DFT results

Formula, Space group, Functional, Result
KPuSnS3, P2_1/m, r²SCAN+rVV10, electron band mass 9.10 m₀
V3W3Al2, R32, DFT-r2SCAN, EFG V_zz (V) -0.74 ×10²¹ V/m²; (V_xx − V_yy)/V_zz at the V site 0.28; magnitude of the V quadrupole coupling constant 0.934 MHz; V NQR frequency ν_NQR (highest line) 0.198 MHz; EFG V_zz (W) 26.8 ×10²¹ V/m²; (V_xx − V_yy)/V_zz at the W site 0.23
Sr2Au4GaSn3, P-4m2, DFT-r2SCAN, calculated density 9.54 g/cm³
BaCaCdSb2, Cmc2_1, r²SCAN+rVV10, formation enthalpy -1.07 eV per atom